Task: estimate the the learned potential PET-MAD, at its own relaxed structure and not DFT's result for Nb2I7Br (Cc).
Answer: volume in a learned potential, at its own relaxed structure 36.60 Å³ per atom, formation energy in a learned potential, at its own relaxed structures -0.605 eV per atom and energy above rivals in a learned potential, at its own relaxed structures 42 meV per atom

Q: What does r2SCAN+U+rVV10 give for VTiBr6 (P1)?
A: The density is 4.25 g/cm³ and the energy above competing phases is 3 meV/atom.

Task: estimate the r2SCAN+rVV10 result for Hf3Bi2Lu2S12 (P1).
Answer: volume 24.3 Å³ per atom

Q: What does DFT (r2SCAN) give for CuTi3 (Pm-3m)?
A: The density is 5.53 g/cm³, the cohesive energy is 4.45 eV/atom and the states at Fermi level is 1.318 per eV per atom.

Q: What does hybrid DFT (HSE06) give for rhombohedral FeBiO3?
A: The calculated band gap is 3.41 eV.

Q: What does DFT (r2SCAN) give for CuAgRbF6 (C2/c)?
A: The calculated least direct gap is 1.09 eV.

Q: What does r2SCAN+U give for Fe2O3 (I41/amd)?
A: The formation energy is -1.60 eV per atom.
Measurements on Fe2O3 (α, R-3c) find a formation enthalpy of -824.2 kJ/mol (298 K).

Task: estimate the DFT (r2SCAN) result for NiU4Si3 (I4/mcm).
Answer: formation energy -0.38 eV per atom